Calculated properties

Crystal; Case; Functional; Average number of hydrogen bonds donated to outer-sphere water molecules; Average number of hydrogen bonds accepted from outer-sphere water molecules
water-solvated cation C2H4N3⁺; "singlet, protonated at ring N ×2; ligand, in any protonation state: 1,2,3-triazole"; B3LYP-D4/C-PCM with 12 explicit outer waters; 2; 1